At the r2SCAN+SOC level, Sr4Bi2S (space group Cmce) (remark: The undoped crystal's own electrons and holes change the coefficient by 10 μV/K or more up to 10¹⁸ per cm³ at 900 K, and the second set's often at heavier doping and lower temperature too. Those values hang on the gap, and on giving electrons and holes the same relaxation time. r2SCAN usually makes a gap too narrow. HSE06 gives these bands a gap of 0.62 eV) shows a conductivity-to-relaxation-time ratio (undoped, a direction, 300 K) of 2.3e-06 ×10¹⁸ per Ω m s and a conductivity-to-relaxation-time ratio (undoped, b direction, 300 K) of 2.8e-06 ×10¹⁸ per Ω m s.

At the HSE06+SOC level, electrons in Ba5As2OS (space group Cmc21) shows a thermopower at 900 K for a doping level of 1e+21 cm⁻³ of -50 μV K⁻¹.

At the HSE06+SOC level, WSeS (space group P-6m2, No. 187) shows an intrinsic electrical conductivity in the c direction divided by the relaxation time at 900 K of 0.0013 ×10¹⁸ per Ω m s.

According to r2SCAN+U with HSE06's shift, amorphous Ta48Bi29Ge12La11 oxide (remark: a learned potential made the glass) has a theoretical Tauc gap of 4.373 eV and a refractive index (633 nm) of 2.152.

According to HSE06+SOC, negative charge carriers (e⁻) in CaSn4Te5 (space group Immm, No. 71) has a thermopower at 900 K for a doping level of 1e+18 cm⁻³ of -43 μV K⁻¹.

According to r²SCAN, CrGeOS (space group P1, No. 1) has a Vzz(S) of -6.13 ×10²¹ V/m², a η of the EFG at S of 0.85, a modulus of the sulfur nuclear quadrupole coupling e²Qq/h of 10.3 MHz and a highest ν_NQR(S) of 5.73 MHz.

At the r2SCAN+rVV10 level, CaSbTe2F (space group P4/nmm) shows a visible light transmittance of a 10 nm film of 41 %.

At the r2SCAN+rVV10 level, PbI2 on MoO3 (remark: unreliable, as it has next to no gap) shows a separation between the two sheets of 3.04 Å and an interface dipole Δ of -0.358 eV.

According to HSE06+SOC, AgIn5Se4S4 (space group P-42m, No. 111) has a S (undoped, 600 K) of -674 μV K⁻¹.

At the r²SCAN level, CaLaNi2Pt6B2 (space group Cmmm, No. 65) shows a η of the EFG at Ni of 0.39.

According to r²SCAN, Y3RuPt2InSn2 (space group Amm2, No. 38) has a η of the EFG at Sn of 0.21.

According to r²SCAN, MgNb2Se4 (space group C2/m, No. 12) has a ħω_p of 1.47 eV, a vF,rms of 3.03 ×10⁵ m/s, a product of electrical resistivity ρ and carrier mean free path λ of 73.9 ×10⁻¹⁶ Ω m², a minimum plasma frequency of 1.16 eV, a maximum plasma energy ħω_p of 1.80 eV and a resistivity × MFP along the best axis of 53.6 ×10⁻¹⁶ Ω m².

At the r²SCAN level, ZrCrSi (space group Pnma, No. 62) shows a Néel point of 1000 K and a lowest magnon propagation speed of 87 km s⁻¹.

According to r²SCAN, VMoIrPt (space group Pmmm) has a Vzz(Pt) of 2.44 ×10²¹ V/m² and a η of the EFG at Pt of 0.73.

At the r2SCAN+rVV10 with HSE06 band edges level, monolayer bismuth tellurochloride stacked on monolayer tin disulfide shows a conduction-band edge of BiTeCl above that of SnS2 of -0.929 eV.

According to HSE06+SOC, holes in rock-salt LaN (space group Fm-3m, No. 225) has a maximum power factor divided by relaxation time at 300 K with a Seebeck coefficient magnitude of at least 100 μV/K of 21 ×10¹⁰ W/(m K² s).

At the r2SCAN+SOC level, Co2NiZn (space group P4mm, No. 99) shows a MAE/V of -0.66 MJ/m³ and a magnetic anisotropy energy (MAE) of -0.062 meV per magnetic atom.

According to r²SCAN, NaPb2IrO6 (space group R3, No. 146) has a modulus of the iridium nuclear quadrupole coupling e²Qq/h of 85.7 MHz and a highest ν_NQR(Ir) of 42.9 MHz.

At the r2SCAN+rVV10 shifted to the HSE06 gap level, CsMgPuTe3 (space group Cmcm) shows a theoretical offset of the absorption onset above the band gap of 0.40 eV, a direct absorption onset at α = 10 μm⁻¹ of 2.25 eV, a direct absorption coefficient at 589 nm of 1.2 per μm and a limiting efficiency of a 0.5-micrometre-thick solar cell based on the direct absorption spectrum of 17.0 %.

At the r²SCAN level, vanadium nitride on a gallium arsenide (100) substrate shows a γ_int of 1.20 J/m2.

According to r²SCAN, Sr2Cu3AuSn4 (space group P-4m2, No. 115) has a Vzz(Au) of -2.88 ×10²¹ V/m² and a η of the EFG at Au of 0.00.

At the r²SCAN level, CaIrAl5 (space group P4/mmm) shows a η of the EFG at Ca of 0.00, a modulus of the calcium nuclear quadrupole coupling e²Qq/h of 0.044 MHz, a highest ν_NQR(Ca) of 0.010 MHz, a Vzz(Ir) of 4.45 ×10²¹ V/m², a η of the EFG at Ir of 0.00 and a modulus of the iridium nuclear quadrupole coupling e²Qq/h of 87.7 MHz.

At the r²SCAN level, CeZn5 (space group P6/mmm, No. 191) shows a mean Bader charge on cerium atoms of 1.38 e and a mean Bader charge on zinc atoms of -0.28 e.

At the r²SCAN level, the 193Ir Mössbauer spectrum of IrPtIn2 (space group P4/mmm) shows an electric quadrupole splitting at the iridium nucleus of 1.81 mm/s, a Vzz(Ir) of 11.8 ×10²¹ V/m² and a η of the EFG at Ir of 0.00.

At the r2SCAN+U level, HfVSi2O7 (space group C2) shows an rms vibrational amplitude of Si in the a direction at 298 K of 0.058 Å, a Si rms displacement from equilibrium along b, ⟨u_b²⟩^(1/2), at 298 K of 0.065 Å, a r.m.s. amplitude of thermal vibration of Si along the c-axis at T = 298 K of 0.057 Å, an rms vibrational amplitude of O in the a direction at 298 K of 0.079 Å, an O rms displacement from equilibrium along b, ⟨u_b²⟩^(1/2), at 298 K of 0.089 Å and a r.m.s. amplitude of thermal vibration of O along the c-axis at T = 298 K of 0.083 Å.

According to r²SCAN, a neutral V_Y center in SrY2O4 (space group Pnma, No. 62) (Wyckoff position 4c at (0.08, 0.25, 0.39), Y-rich limit) (remark: ends as Sr on Y's site beside a vacancy of Sr) has an E_f of 13.0 eV.

At the r2SCAN+rVV10 level, Al3AsSe3 (space group Cm, No. 8) shows an rms vibrational amplitude of Se in the a direction at 298 K of 0.102 Å, a Se rms displacement from equilibrium along b, ⟨u_b²⟩^(1/2), at 298 K of 0.113 Å and a r.m.s. amplitude of thermal vibration of Se along the c-axis at T = 298 K of 0.101 Å.

According to r²SCAN, SrAuF6 (space group C2/m) has a modulus of the gold nuclear quadrupole coupling e²Qq/h of 280 MHz and a highest ν_NQR(Au) of 144 MHz.

At the r2SCAN+U+rVV10 level, Hg3MnO2F6 (space group P-3m1, No. 164) shows a modulus of the manganese nuclear quadrupole coupling e²Qq/h of 2.82 MHz and a highest ν_NQR(Mn) of 0.845 MHz.

According to r2SCAN+SOC, V3Rh3Ir2 (space group Immm, No. 71) has an orbital moment μL of Ir for spins parallel to the c axis of 0.009 Bohr magnetons and an Ir orbital magnetic moment (spin quantization axis along b) of 0.021 Bohr magnetons.

At the r²SCAN level, Sr6CuAu2 (space group Pnnm) shows a Vzz(Au) of 1.94 ×10²¹ V/m², a η of the EFG at Au of 0.32, a modulus of the gold nuclear quadrupole coupling e²Qq/h of 25.6 MHz and a highest ν_NQR(Au) of 13.0 MHz.

At the r2SCAN with HSE06 band edges level, a F_O center in Nb2P4O15 (space group P2_1, No. 4) (2a site, fractional coordinates 0.16, 0.21, 0.32, growth limit where the defect forms most readily) (remark: further charges may be stable) shows a defect formation energy ΔHD,q (q = 0, EF = EV) of 0.34 eV.